First-principles data

When CsCu2Br3 (No. 63) is calculated with AM05, the orientationally averaged effective hole mass (harmonic average) is 1.832 m0.
We ran PBE on Cd4SSe2Te (No. 8) and found that its orientationally averaged effective hole mass (harmonic average) is 0.157 m0.
We ran PBE+U on TaNb2VO10 (Pm) (at 4 GPa) and found that its orientationally averaged effective hole mass (harmonic average) is 2.177 m0.
When SiGe3O8 (No. 5) is calculated with GLLB-SC, the orientationally averaged effective hole mass (harmonic average) is 3.543 m0.
When Li2TaNbO6 (No. 148) (-0.5% uniaxial strain along [11-20]) is calculated with revPBE (remark: doubtful), the orientationally averaged effective hole mass (harmonic average) is 1.753 m0.
We ran PW91 on Ga3AlIn2N6 (No. 157) and found that its orientationally averaged effective hole mass (harmonic average) is 0.393 m0.
When ScTiTaO6 (No. 102) is calculated with PBEsol+U, the orientationally averaged effective hole mass (harmonic average) is 2.075 m0.
When TeBr2 (P42/mnm) (at 2 GPa) is calculated with rev-vdW-DF2 (remark: doubtful: the gap is so narrow that the bands may be inverted), the orientationally averaged effective hole mass (harmonic average) is 0.282 m0.
We ran PBEsol on Na2MnF4 (No. 139) (remark: doubtful) and found that its orientationally averaged effective hole mass (harmonic average) is 5.319 m0.
When MgSn3O4 (P4mm) (at 0.5 GPa) is calculated with rev-vdW-DF2, the orientationally averaged effective hole mass (harmonic average) is 0.969 m0.
We ran PBE+D3(BJ) on CuC5N3H4S (P21) (-0.5% biaxial strain in the (001) plane) (remark: doubtful) and found that its orientationally averaged effective hole mass (harmonic average) is 1.456 m0.
When GeBi2P2I2 (R-3m) (on the lattice of GeBi2As2I2) is calculated with rev-vdW-DF2 (remark: doubtful: the gap is so narrow that the bands may be inverted), the orientationally averaged effective hole mass (harmonic average) is 0.049 m0.
When HfZrTiO6 (No. 156) is calculated with PBEsol, the orientationally averaged effective hole mass (harmonic average) is 0.703 m0.
When LiCr2InF8 (No. 97) (-1.2% biaxial strain in the (001) plane) is calculated with PBE (remark: doubtful), the orientationally averaged effective hole mass (harmonic average) is 5.385 m0.
When Sn3SiO8 (R-3) (+2% uniaxial strain along [11-20]) is calculated with mBJ (remark: doubtful), the orientationally averaged effective hole mass (harmonic average) is 2.148 m0.
We ran PBEsol on Sc3Al2N5 (No. 71) (+1% biaxial strain in the (001) plane, other dimensions held) and found that its orientationally averaged effective hole mass (harmonic average) is 0.391 m0, its E_strain is 3.331 meV/atom and its ⟨σ∥⟩ (tension positive) is 5.367 GPa.
When ScInAl2N4 (No. 123) is calculated with PBEsol (remark: doubtful), the orientationally averaged effective hole mass (harmonic average) is 0.498 m0.
We ran LAK on Ba3SnTi2O9 (P4/mmm) and found that its orientationally averaged effective hole mass (harmonic average) is 1.248 m0.
We ran LDA on InGaAl2N4 (No. 111) (+1.6% uniaxial strain along [001]) and found that its orientationally averaged effective hole mass (harmonic average) is 0.481 m0.
We ran PBEsol on In2Te5 (No. 87) and found that its orientationally averaged effective hole mass (harmonic average) is 0.290 m0, its polycrystalline shear modulus in the Voigt-Reuss-Hill approximation is 15.28 GPa, its Hill Young's modulus EH is 36.44 GPa, its stiffness matrix element C11 is 42.54 GPa and its stiffness matrix element C12 is 3.71 GPa.
We ran PBEsol on CdSe (No. 216) (on the lattice of CdS) and found that its orientationally averaged effective hole mass (harmonic average) is 0.164 m0. Measurements on unstrained CdSe (P63mc) find a hole mass of 0.6 m_e.
When Cu2Ga2S3Se (No. 5) is calculated with vdW-DF-C09, the orientationally averaged effective hole mass (harmonic average) is 0.297 m0.
When YSc2In2N5 (Imm2) is calculated with WC (remark: doubtful), the orientationally averaged effective hole mass (harmonic average) is 0.460 m0.
We ran PBEsol on LuAgS2 (No. 141) and found that its orientationally averaged effective hole mass (harmonic average) is 0.451 m0.
We ran LDA on YScIn2N4 (Fmmm) and found that its orientationally averaged effective hole mass (harmonic average) is 0.480 m0.
When HfGeO4 (No. 115) is calculated with RPBE (remark: doubtful), the orientationally averaged effective hole mass (harmonic average) is 1.654 m0.
When HfSiO4 (P21/m) is calculated with PBE (remark: doubtful), the orientationally averaged effective hole mass (harmonic average) is 2.284 m0.
We ran r²SCAN+D3(BJ) on CrO3 (No. 40) (+3% uniaxial strain along [100], other dimensions held) (remark: doubtful) and found that its orientationally averaged effective hole mass (harmonic average) is 2.213 m0.
When Hg2Mg3S4Se (No. 160) (+2% biaxial strain in the (0001) plane) is calculated with TPSS, the orientationally averaged effective hole mass (harmonic average) is 0.242 m0.
When diopside (CaMgSi2O6) (+2% biaxial strain in the (001) plane) is calculated with PBEsol, the orientationally averaged effective hole mass (harmonic average) is 1.862 m0, the E_strain is 5.267 meV/atom and the ⟨σ∥⟩ (tension positive) is 3.975 GPa.
We ran PBE on Ga4AlAsPSb3 (No. 8) (-3% uniaxial strain along [001]) and found that its orientationally averaged effective hole mass (harmonic average) is 0.284 m0, its E_strain is 7.974 meV/atom and its uniaxial stress (tension positive) is -3.169 GPa.
We ran PBE+D3(BJ) on alpha-TiNBr (Pmmn) (remark: doubtful) and found that its orientationally averaged effective hole mass (harmonic average) is 0.295 m0.